Computed values

formula	space group	system	theory	remark	result	observed
Ti₂SiGe	Cmmm	Nb substitutional on Ti (Nb_Ti), 25% Nb-doped	PBEsol	-	unit-cell edge length a 3.606 Å; unit cell dimension b 4.488 Å; c lattice constant 7.508 Å; average distance from the dopant site to its 12 nearest neighbors 2.813 Å; relative change in volume per atom 2.287 %	-
Mg5CdO6	C2/m	neutral Mg vacancy (site 1 of 3), 24-atom cell	PBEsol	-	calculated largest energy gap near the Fermi level 2.667 eV; calculated E_LUMO − E_HOMO 0.000 eV	-
rock-salt InN	Fm-3m	(110) surface, 8.2 Å film	PBE	-	E_vac − EF 4.3 eV	-
TiCrC₂	R3̄m	-	PET-OMat-S (machine-learned potential)	-	G_Hill 166.3 GPa; Hill Young's modulus EH 402.7 GPa; elastic stiffness c11 439.8 GPa; elastic stiffness c12 116.7 GPa; elastic stiffness c13 133.3 GPa; elastic stiffness c33 440.6 GPa	-
spinel zinc gallate	Fd3̄m	neutral Ga vacancy defect (v_Ga), 28-atom host supercell	PBE	-	total spin magnetic moment of the cell 3 μ_B; maximum site-projected spin moment 0.394 μ_B	-
4H-tin disulfide	-	2D sheet, 1L	r²SCAN+rVV10	-	CBM depth below vacuum 5.2 eV	SnS2 (P-3m1): electron affinity = 4.16 eV (single crystal, 300 K, slight surface contamination, possible band bending, XPS and IPES)
molybdenum	-	thin film exposing the (111) face, thickness ≈ 13 Å	PBEsol	-	calculated bandgap energy 0.0 eV	-
K₂HgO₂	I4/mmm	(100) surface plane, 7.8 Å slab	HSE06@PBE	-	VBM depth below vacuum 4.1 eV	-
titanium(III) phosphate	Cmcm	Ge substitutional on P (Ge_P), 16.7% Ge-doped	PBEsol	-	unit-cell edge length a 5.478 Å; unit cell dimension b 8.032 Å; c lattice constant 5.900 Å; average distance from the dopant site to its 4 nearest neighbors 1.752 Å; relative change in volume per atom 1.828 %	-
InGaAsSb	R3m	(112̄0) surface plane, 4.4 Å slab	PBEsol+D3(BJ)	-	VBM depth below vacuum 5.0 eV	-
GeSnO₄	Cmmm	vanadium substitutional on Ge, 1 out of 4	PBE	-	substitution energy -2.3 eV	-
Na2Al2SiGe	P4mm	neutral Na vacancy (next to 4 Al, 1 Ge, 4 Na and 4 Si), 24-atom cell	BLYP	-	D(E) averaged from about 0.4 eV below to about 0.4 eV above EF 0.171 states/eV per atom	-
Ga₂SeS	-	neutral S antisite on the Se site (S_Se) in a sheet, 36-atom host supercell	r²SCAN+D3(BJ)	doubtful	VBM depth below vacuum 6.2 eV	-
WMoSe₃Te	P3m1	-	PBE0	-	calculated largest energy gap near the Fermi level 1.893 eV; calculated E_LUMO − E_HOMO 1.893 eV	-
iron monoboride	-	thin film exposing the (010) face, ca. 7 Å thick, outermost iron exchanged for cobalt	WC	-	D(E) averaged from about 0.2 eV below to about 0.2 eV above EF 0.842 states/eV per atom; degree of spin polarisation around EF -53.65 %; maximum site-projected spin moment 1.343 μ_B	-
GePbCSn	P3m1	-	PBEsol	-	D(E) averaged from about 0.2 eV below to about 0.2 eV above EF 0.256 states/eV per atom; average electron speed at the Fermi level 3.854 10⁵ m/s	-